First-principles data

Within r2SCAN, Sc4Mg5 (I4/mmm) is found to have an a-axis length of 9.426 Å and a cell parameter along the c axis of 4.764 Å.
The (11-20) surface of HfTa2MoC3 (R3m) (7.8 Å film) was studied in r2SCAN, where its theoretical band gap Eg equals 0.00 eV.
Within PBEsol, In substituting for Pd (next to 8 Zr) in HfZr3Pd2 (P4mm) (1 in 8) is found to have an electronic density of states near the Fermi level (within about 0.4 eV) of 0.731 states/eV per atom.
Within DD-r2SCANH, a germanium-for-nitrogen substitution (site 2 of 2) in magnesium nitride (Mg3N2) (Ia-3) (1 of 16 replaced) is found to have a theoretical E_LUMO − E_HOMO of 1.582 eV, a total spin moment per cell of 1 μB and a highest spin magnetic moment among all atomic sites of 0.272 μB.